Computed values

## a-InGaZnO₄ at a low density of 5.24 g/cm³, O atom (bonded to 2 In and 2 Zn at 2.09 to 2.18 Å), melt-quench model no. 4, without defects
DFT (r2SCAN) results
remark: such values missed their lab check; a learned potential made the glass
C_Q(¹⁷O): 3.50 MHz
η (EFG): 0.62